AuCu intermetallic [#221], (001) in-plane biaxial strain of +2.4% by PBEsol -> density of electronic states g(E) within roughly 0.2 eV on either side of the Fermi level 0.305 states/eV per atom, average Fermi velocity 10.51 10⁵ m/s, avg. in-plane stress (+ = tension) -0.059 GPa